1. SbSe₂ [Cm, no. 8]: r²SCAN+rVV10 mean Bader basin volume V_Bader of Sb 24.4 Å^3, mean Bader basin volume V_Bader of Se 29.6 Å^3
2. C14H16N2NiO6 [P21/c]: r²SCAN+rVV10 minimum hydrogen–oxygen bond distance d_min 0.98 Å, minimum hydrogen–carbon bond distance d_min 1.08 Å, minimum carbon–oxygen bond distance d_min 1.26 Å, minimum nitrogen–carbon bond distance d_min 1.34 Å, minimum nickel–oxygen bond distance d_min 2.05 Å
3. Co₂MnO₆ [P-1, no. 2]: r²SCAN+U+rVV10 shifted to the HSE06 gap calculated absorption threshold measured from the band-gap energy 0.29 eV, absorption threshold for vertical transitions at α = 10 μm⁻¹ 2.79 eV, coefficient of direct absorption for 589 nm light 0.00 per μm, ideal solar cell efficiency η (thickness L = 0.5 μm, direct absorption) 9.8 %
4. CuAl₄ [I4/m, no. 87]: r2SCAN meta-GGA mean Bader basin volume V_Bader of Cu 16.8 Å^3, mean Bader basin volume V_Bader of Al 14.5 Å^3